Computed values

crystal; space group; theory; result
GaAl₅Sb₆; Pm; GGA-PBEsol; mean distance from Sb to its 4 nearest neighbours 2.667 Å
In₂GaAlSb₃As; Cm; GGA-PBE; "mean distance from Sb to its 4 nearest neighbours 2.776 Å; mean distance from As to its 4 nearest neighbours 2.633 Å"
In6As4SbP; Cm; GGA-PBE; "mean distance from Sb to its 4 nearest neighbours 2.824 Å; mean distance from P to its 4 nearest neighbours 2.615 Å"
GaB₃Sb₂P₂; Cmm2; GGA-PBEsol; mean distance from Sb to its 4 nearest neighbours 2.324 Å
In₂Ga₂SbAs₃; Pm; GGA-PBE; "mean distance from Sb to its 4 nearest neighbours 2.724 Å; mean distance from As to its 4 nearest neighbours 2.615 Å"
In₃P₂Sb; Pm; GGA-PBEsol; mean distance from Sb to its 4 nearest neighbours 2.770 Å